{"compound": "Hf3TiN4", "space_group": "Cm", "method": "vdW-DF-cx", "density of states within about 0.4 eV of the Fermi level [states/eV per atom]": 0.292}
{"compound": "CaAl2Si2", "space_group": "P-3m1", "system": "gallium dopant on an aluminum site (GaAl), dopant: Ga, 25%", "method": "LDA", "density of states within about 0.4 eV of the Fermi level [states/eV per atom]": 0.164}
{"compound": "TaSiAs", "space_group": "P4/nmm", "system": "neutral tantalum-on-arsenic antisite (TaAs), 24-atom simulation cell", "method": "r²SCAN", "density of states within about 0.4 eV of the Fermi level [states/eV per atom]": 0.269}
{"compound": "AuCu2AsSe3S", "space_group": "Cm", "method": "LDA", "density of states within about 0.4 eV of the Fermi level [states/eV per atom]": 0.539}
{"compound": "GaAl6", "space_group": "R-3m", "system": "lead dopant on an aluminum site (PbAl) (site 2 of 3), 1-in-24 replacement", "method": "PBE", "remark": "doubtful", "density of states within about 0.4 eV of the Fermi level [states/eV per atom]": 0.370}
{"compound": "Ta3Hf4TiSi8", "space_group": "Pmm2", "method": "rVV10", "density of states within about 0.4 eV of the Fermi level [states/eV per atom]": 0.524}
{"compound": "TiHf2NbO8", "space_group": "C2/m", "method": "AM05", "remark": "doubtful", "density of states within about 0.4 eV of the Fermi level [states/eV per atom]": 0.348, "spin polarisation near the Fermi level [%]": 13.83}
{"compound": "SnSiGe2", "space_group": "P3m1", "system": "arsenic dopant on a germanium site (AsGe) (next to 1 Ge and 3 Sn), 1-in-18 replacement", "method": "PBEsol", "density of states within about 0.4 eV of the Fermi level [states/eV per atom]": 0.161}
{"compound": "PbTa2SiC2Ge2", "space_group": "P2", "method": "PBE", "remark": "doubtful: the average over energy may be far from the value at the Fermi level itself, and can even change the other way", "density of states within about 0.4 eV of the Fermi level [states/eV per atom]": 0.314}
{"compound": "Hf4Zr3Sn", "space_group": "Pmm2", "system": "neutral zirconium vacancy (VZr) (site 3 of 3), 32-atom simulation cell", "method": "PBE", "density of states within about 0.4 eV of the Fermi level [states/eV per atom]": 0.992}
{"compound": "epsilon-tungsten semicarbide", "system": "sulfur dopant on a carbon site (SC) (site 2 of 2), 1-in-9 replacement", "method": "PBE", "density of states within about 0.4 eV of the Fermi level [states/eV per atom]": 0.581}
{"compound": "HfWN", "space_group": "P31m", "method": "WC", "density of states within about 0.4 eV of the Fermi level [states/eV per atom]": 0.310}
{"compound": "PtGe2", "space_group": "Pnnm", "system": "Ga substituting for Ge, under +1% of biaxial strain in the (100) plane, 25% Ga", "method": "PW91", "density of states within about 0.4 eV of the Fermi level [states/eV per atom]": 0.451}
{"compound": "Ge3Sn", "space_group": "P3m1", "system": "Mn substituting for Ge (next to 1 Ge and 3 Sn), 1 in 27", "method": "WC", "density of states within about 0.4 eV of the Fermi level [states/eV per atom]": 0.145, "spin polarisation near the Fermi level [%]": 8.86, "net spin moment of the cell [μB]": 3.36, "largest spin moment on one atom [μB]": 3.272}
{"compound": "Sn4GeSi3", "space_group": "R3m", "system": "under +1% of biaxial strain in the (0001) plane", "method": "PBEsol", "density of states within about 0.4 eV of the Fermi level [states/eV per atom]": 0.204}
{"compound": "cadmium tin diarsenide", "space_group": "R-3m", "system": "neutral native cadmium interstitial (Cd_i), 28-atom simulation cell", "method": "TPSS", "density of states within about 0.4 eV of the Fermi level [states/eV per atom]": 0.436}
{"compound": "LuOs3B2", "space_group": "P6/mmm", "method": "LAK", "density of states within about 0.4 eV of the Fermi level [states/eV per atom]": 0.545}
{"compound": "dicopper antimonide", "space_group": "P4/nmm", "system": "zinc dopant on a copper site (ZnCu) (9-fold site), 1-in-16 replacement", "method": "PBEsol", "density of states within about 0.4 eV of the Fermi level [states/eV per atom]": 0.291}
{"compound": "ruthenium monoaluminide", "space_group": "P4/mmm", "system": "neutral ruthenium-on-aluminum antisite (RuAl), biaxially strained by -2.4% in the (001) plane, cell of 32 atoms", "method": "PBE", "density of states within about 0.4 eV of the Fermi level [states/eV per atom]": 0.785}
{"compound": "NiAs-type nickel bismuthide", "system": "neutral hydrogen interstitial defect (H_i), 32-atom simulation cell", "method": "PBEsol", "density of states within about 0.4 eV of the Fermi level [states/eV per atom]": 0.605}
{"compound": "Ta4Nb2N3", "space_group": "C2/m", "system": "antimony dopant on a tantalum site (SbTa), dopant: Sb, 25%", "method": "rev-vdW-DF2", "density of states within about 0.4 eV of the Fermi level [states/eV per atom]": 0.351}
{"compound": "W2MoC3", "space_group": "P-6m2", "system": "phosphorus dopant on a carbon site (PC) (next to 3 Mo and 3 W), dopant: P, 8.33%", "method": "PBE", "density of states within about 0.4 eV of the Fermi level [states/eV per atom]": 0.178}
{"compound": "LiPdGa2", "space_group": "Fm-3m", "method": "SCAN", "density of states within about 0.4 eV of the Fermi level [states/eV per atom]": 0.218}
{"compound": "Mo3SiC4", "space_group": "P-43m", "method": "PBE", "density of states within about 0.4 eV of the Fermi level [states/eV per atom]": 0.670, "energy of mixing from SiC and MoC in the F-43m structure [meV/atom]": 190.3}